{"compound": "Na3BP2", "space_group": "P21/c, #14", "method": "HSE", "computed energy band gap [eV]": 2.61}
{"compound": "PbZnCo2F8", "space_group": "P2/m", "method": "r²SCAN+U shifted to the HSE06 gap", "principal refractive index at 589 nm (axis close to the bc-plane normal)": 1.62, "principal refractive index at 589 nm (axis inclined 3° to c)": 1.63, "index of refraction along b at a wavelength of 589 nm": 1.66}
{"compound": "CaFe2P2", "space_group": "I4/mmm, #139", "method": "r²SCAN", "elastic tensor component C11 [GPa]": 165, "elastic tensor component C12 [GPa]": 38.8, "elastic tensor component C13 [GPa]": 39.9, "elastic tensor component C33 [GPa]": 57.0, "elastic tensor component C44 [GPa]": 33.0, "elastic tensor component C66 [GPa]": 68.8}
{"compound": "strontium chlorophosphate (Sr5(PO4)3Cl)", "space_group": "P63/m, #176", "method": "r²SCAN shifted to the HSE06 gap", "long-wavelength refractive index": 1.67, "high-frequency dielectric constant": 2.80, "refractive index n (λ = 589 nm)": 1.69, "static electronic birefringence": 0.007, "birefringence at 589 nm": 0.007, "Abbe no.": 71, "experimental value": "refractive index = 1.655 (hexagonal, at 589 nm, along c)"}
{"compound": "YCo4Si6", "space_group": "I-42m, #121", "method": "r²SCAN", "average imaginary part of the interband relative permittivity (800–2500 nm)": 14}
{"compound": "UV3O10", "space_group": "P-1, #2", "method": "r²SCAN+U", "shear modulus [GPa]": 60.9, "Young's modulus [GPa]": 155, "Poisson coefficient": 0.27, "volumetric mass density [g/cm³]": 5.37, "bulk modulus (K) [GPa]": 95.4, "universal anisotropy index (5G_V/GR + KV/KR − 6)": 1.7}
{"compound": "Pd8GaTe2", "space_group": "C2/m, #12", "method": "r²SCAN", "ωp [eV]": 3.65, "square root of the mean-square Fermi velocity [×10⁵ m/s]": 4.81, "resistivity–mean free path product (ρλ) [×10⁻¹⁶ Ω m²]": 18.8, "lowest plasma frequency ωp [eV]": 3.18, "maximum plasma frequency [eV]": 3.87, "ρλ product along the best axis [×10⁻¹⁶ Ω m²]": 17.0}
{"compound": "V4Ru5Ga", "space_group": "P4/mmm, #123", "method": "r²SCAN", "electron occupation of the 4p subshell per gallium atom": 2.2, "EF-referenced center of mass of the occupied Ga 4p partial DOS [eV]": -4.40}
{"compound": "V3O3(PO4)", "space_group": "R3m, #160", "method": "r²SCAN+U", "elastic tensor component C11 [GPa]": 178, "elastic tensor component C12 [GPa]": 126, "elastic tensor component C13 [GPa]": 146, "elastic tensor component C33 [GPa]": 263, "elastic tensor component C44 [GPa]": 81.1, "elastic tensor component C14 [GPa]": -8.0}
{"compound": "Zr3Ru4Al", "space_group": "Pmmm", "method": "r²SCAN", "electronic density of states at the Fermi level N(EF) [per eV per atom]": 0.28}
{"compound": "NiPd5Se8", "space_group": "F-43m, #216", "method": "r²SCAN", "electronic density of states at the Fermi level N(EF) [per eV per atom]": 0.53}
{"compound": "Hg2CdGeF6", "space_group": "C2/m", "method": "r²SCAN+rVV10", "average Bader charge of Hg [e]": 0.25, "average Bader charge of Cd [e]": 1.25, "average Bader charge of Ge [e]": 2.79, "average Bader charge of F [e]": -0.76}
{"compound": "Hf6FeTe2", "space_group": "P-62m", "method": "r²SCAN", "d ln M/d ln V": 4.71, "bulk modulus (K) [GPa]": 128}
{"compound": "C5H11N", "space_group": "P21/c, #14", "method": "r²SCAN + SOC", "r2SCAN+SOC band gap [eV]": 4.73}
{"compound": "NiAl5", "space_group": "P4/mmm, #123", "method": "r²SCAN", "cell volume per atom [Å^3/atom]": 14.6}
{"compound": "KZn13", "space_group": "Fm-3c, #226", "method": "r²SCAN", "average Bader charge of K [e]": 0.74, "average Bader charge of Zn [e]": -0.06}